| Crystal | Space group | Functional | Computed direct band gap [eV] | D_calc [g/cm^3] | E_hull (compound itself excluded from the hull) [meV per atom] |
|---|---|---|---|---|---|
| Rb2CaSnO4 | No. 82 | HSE06 | 4.28 | 3.93 | 36 |